First-principles data

Formula; Case; Theory; Remark; Result
N2H4(ads) → NH2NH(ads) + H(ads) on Mo(110) at a CO precoverage of 7.1 nm⁻²; 1.12 nm² of surface per periodic cell; rev-vdW-DF2; this method missed its lab check on clean surfaces' barriers; "activation energy from the adsorbed reactant 1.05 eV; transition-state energy relative to the separately adsorbed products 1.80 eV; ΔETS relative to the clean surface (gas-phase reference for both) -0.09 eV"
reaction NiCl* → Ni* + Cl* on Ni-terminated δ-Ni2Si(100) (axes b < a < c) precovered with 15.3 Si per nm²; simulation cell of 1.05 nm² in the surface plane; optB88-vdW//rev-vdW-DF2; "the same calculation in rev-vdW-DF2 missed its lab check on clean surfaces' barriers; a bond is so stretched that an adsorbate may be little more than its pieces; the barrier may be far too high, as the path may not begin at the reactant's lowest pose"; activation energy from the adsorbed reactant 0.47 eV
reaction Ru(EtCp)2* → Ru(cyclo[C(CH2CH3)CCHCHCH])(EtCp)* + H* on Ru(10-15) precovered with 11.8 H per nm²; simulation cell of 1.69 nm² in the surface plane; RPBE//rev-vdW-DF2; "an adsorbate's ring lies on the surface, and has nearly left its metal; an adsorbed state may be short-lived; the reactant is unbound in this method, so this means little"; activation energy from the adsorbed reactant 1.17 eV
reaction Mo(N(CH3)2)4* → Mo(CH3NCH2)(N(CH3)2)3* + H* on Si-terminated Mo5Si3(110); -; rev-vdW-DF2; this method missed its lab check; "activation energy from the adsorbed reactant 0.99 eV; transition-state energy relative to the gas-phase reactant -1.49 eV"
the reaction AlH(CH3)2* → AlH(CH3)* + CH3* on Al/Sc-terminated Al3Sc(111) precovered with 3.0 (Cp) per nm²; 2.03 nm² cell; r2SCAN+rVV10//rev-vdW-DF2; "the same calculation in rev-vdW-DF2 missed its lab check on clean surfaces' barriers; the surface itself rearranges; may include a further rebuilding of the surface"; "activation energy from the adsorbed reactant 0.71 eV; transition-state energy relative to the separately adsorbed products 1.00 eV; transition-state energy relative to the gas-phase reactant -0.67 eV"
reaction Si3H8* → SiH3SiH2SiH2* + H* on Si-terminated CoSi2(111) precovered with 4.0 (Cp) per nm²; simulation cell of 1.49 nm² in the surface plane; optB88-vdW//rev-vdW-DF2; "the same calculation in rev-vdW-DF2 missed its lab check on clean surfaces' barriers; the layer has a lower arrangement that the search missed"; "activation energy from the adsorbed reactant 1.35 eV; transition-state energy relative to the gas-phase reactant 0.61 eV"
AlClF2* → AlClF* + F* on the Al-terminated Ni2Al3(10-11) surface; -; RPBE//rev-vdW-DF2; -; "activation energy from the adsorbed reactant 0.47 eV; transition-state energy relative to the gas-phase reactant -1.54 eV"
CH3CH2CH2(ads) → CH3CH2CH(ads) + H(ads) on tetragonal MoSi2(110) (Mo/Si termination); -; rev-vdW-DF2; this method missed its lab check; activation energy from the adsorbed reactant 0.59 eV
reaction Rh(hfac)(CO)2* → Rh(hfac)(CO)* + CO* on Rh(211) precovered with 5.6 CH3 per nm²; 1.78 nm² cell, hfac: hexafluoroacetylacetonate; optB88-vdW//rev-vdW-DF2; the same calculation in rev-vdW-DF2 missed its lab check on clean surfaces' barriers; "activation energy from the adsorbed reactant 0.39 eV; transition-state energy relative to the gas-phase reactant -1.44 eV; ΔETS relative to the clean surface (gas-phase reference for both) 2.30 eV"
elementary step cyclo[CH2CH2CH2CH2CH2]* → cyclo[CH2CH2CH2CH2CH]* + H* on ScSi(010) (Sc/Si termination, lattice parameters c < a < b); -; rev-vdW-DF2; this method missed its lab check; "activation energy from the adsorbed reactant 1.06 eV; transition-state energy relative to the gas-phase reactant 0.49 eV"
reaction C2H6* → 2 CH3* on Al/Cu-terminated θ-CuAl2(101); -; rev-vdW-DF2; this method missed its lab check; "activation energy from the adsorbed reactant 2.43 eV; transition-state energy relative to the gas-phase reactant 2.22 eV"
reaction Al(CH3)* → Al* + CH3* on Al/Rh-terminated RhAl(110) precovered with 5.9 Al(CH3) per nm²; simulation cell of 1.01 nm² in the surface plane; optB88-vdW//rev-vdW-DF2; "the same calculation in rev-vdW-DF2 missed its lab check on clean surfaces' barriers; the barrier may be too high, as the path starts above the reactants' lowest state; the saddle has no imaginary mode on a rigid slab"; "activation energy from the adsorbed reactant 1.89 eV; ΔETS relative to the clean surface (gas-phase reference for both) 1.37 eV"
the reaction SiF2CH3* → SiFCH3* + F* on Si/Ti-terminated C54-TiSi2(131) (axes a < b < c); -; r2SCAN+rVV10//rev-vdW-DF2; "the same calculation in rev-vdW-DF2 missed its lab check; a reactant or product has no intact minimum; further bonds break past the saddle"; activation energy from the adsorbed reactant 0.06 eV
reaction SiH3CH3* → CH3* + SiH3* on Si-terminated IrSi(011) (axes b < a < c) precovered with 8.9 CH3 per nm²; simulation cell of 1.57 nm² in the surface plane; RPBE//rev-vdW-DF2; "the layer rearranges into a lower form than its reference; the layer has a lower arrangement that the search missed; the barrier may be too high, as the path starts above the reactants' lowest state; counts from the reactant's rearranged layer; the top may be too high, as its layer is in a higher form than the reactant's; the barrier may be too low, as DFT didn't follow the whole path; the reactant is unbound in this method, so this means little"; activation energy from the adsorbed reactant 3.56 eV
the reaction SiCl2F* → SiCl2* + F* on Si-terminated HfSi(210) (axes b < c < a); -; RPBE//rev-vdW-DF2; -; activation energy from the adsorbed reactant 0.49 eV
reaction Ru(dmbd)(CO)3* → Ru(CH3C(CH2)C(CH2)CH2)(CO)3* + H* on Al-terminated RuAl(100) precovered with 6.2 CH3 per nm²; 1.61 nm² cell, dmbd: 2,3-dimethylbutadiene; optB88-vdW//rev-vdW-DF2; "the same calculation in rev-vdW-DF2 missed its lab check on clean surfaces' barriers; the barrier may be too high, as the path starts above the reactants' lowest state"; "activation energy from the adsorbed reactant 2.13 eV; transition-state energy relative to the gas-phase reactant 1.26 eV"
reaction Al(N(CH3)2)2I* → Al(N(CH3)2)I* + N(CH3)2* on Al/Cu-terminated η2-CuAl(001) (axes b < c < a); -; optB88-vdW//rev-vdW-DF2; "the same calculation in rev-vdW-DF2 missed its lab check; the barrier may be too low, as DFT didn't follow the whole path"; "activation energy from the adsorbed reactant 1.14 eV; transition-state energy relative to the gas-phase reactant -2.30 eV"
the reaction Co(iPr-amd)2* → Co(CH3CH(CH2)NC(CH3)NCH(CH3)CH3)(iPr-amd)* + H* on Co/Si-terminated CoSi(100) precovered with 0.6 iPr-amd per nm²; 1.56 nm² cell, iPr-amd: N,N'-diisopropylacetamidinate; r2SCAN+rVV10//rev-vdW-DF2; "the same calculation in rev-vdW-DF2 missed its lab check on clean surfaces' barriers; the energy of spin polarization is rev-vdW-DF2's; an adsorbed state may be short-lived; the barrier may be far too high, as the path may not begin at the reactant's lowest pose; the slab's lower magnetic state isn't used; may be off by tenths of an eV, from the treatment of spin; may be bound too weakly, as this method favours another spin"; activation energy from the adsorbed reactant 1.33 eV
CH3I* → CH3* + I* step on ZrSi2(021) with Si termination and axes c < a < b; -; optB88-vdW//rev-vdW-DF2; the same calculation in rev-vdW-DF2 missed its lab check; "activation energy from the adsorbed reactant 0.70 eV; transition-state energy relative to the gas-phase reactant -0.06 eV"
SiH3N(CH3)2* → SiH2N(CH3)2* + H* on F-precovered, Si-terminated tetragonal WSi2(112) (14.5 F/nm²); simulation cell of 1.24 nm² in the surface plane; RPBE//rev-vdW-DF2; "the surface itself rearranges; the layer rearranges into a higher form than its reference, and a lower one may exist; the layer has a lower arrangement that the search missed; may include a further rebuilding of the surface; the reactant is unbound in this method, so this means little"; activation energy from the adsorbed reactant 1.22 eV
the reaction CO2* → CO* + O* on Si/Ti-terminated Ti5Si3(0001); -; r2SCAN+rVV10//rev-vdW-DF2; "the same calculation in rev-vdW-DF2 missed its lab check; run without spin, with rev-vdW-DF2's change with spin added; the program warned about an electronic state; the saddle is mainly another motion than the bond's breaking"; "activation energy from the adsorbed reactant 0.56 eV; transition-state energy relative to the gas-phase reactant -1.90 eV"
reaction AlH(CH3)2* → Al(CH3)2* + H* on Al-terminated γ-TiAl(110) precovered with 7.3 I per nm²; simulation cell of 1.37 nm² in the surface plane; r2SCAN+rVV10//rev-vdW-DF2; "the same calculation in rev-vdW-DF2 missed its lab check on clean surfaces' barriers; the surface itself rearranges; the layer rearranges into a lower form than its reference; an adsorbed state may be short-lived; the layer has a lower arrangement that the search missed; counts from the reactant's rearranged layer; the search may have missed a lower arrangement of the layer; may include a further rebuilding of the surface; the barrier may be too low, as DFT didn't follow the whole path; the slab's lower magnetic state isn't used"; "activation energy from the adsorbed reactant 0.33 eV; transition-state energy relative to the separately adsorbed products 1.34 eV"
Al(CH3)2Cl* dissociation into Al(CH3)2* and Cl* on Al-terminated Al3Ti(110) with 6.4 preadsorbed I atoms per nm²; simulation cell of 1.4 nm² in the surface plane; r2SCAN+rVV10//rev-vdW-DF2; "the same calculation in rev-vdW-DF2 missed its lab check on clean surfaces' barriers; the surface itself rearranges; the layer rearranges into a lower form than its reference; an adsorbed state may be short-lived; the layer has a lower arrangement that the search missed; the saddle has no imaginary mode on a rigid slab; counts from the reactant's rearranged layer; the top may be too high, as its layer is in a higher form than the reactant's"; activation energy from the adsorbed reactant 0.77 eV
reaction Ir(hfac)(CO)2* → Ir(CF3C(O)CC(CF3)O)(CO)2* + H* on Ir(211) precovered with 1.1 hfac per nm²; 1.82 nm² cell, hfac: hexafluoroacetylacetonate; RPBE//rev-vdW-DF2; -; "activation energy from the adsorbed reactant 1.46 eV; transition-state energy relative to the gas-phase reactant 0.55 eV; ΔETS relative to the clean surface (gas-phase reference for both) 0.51 eV"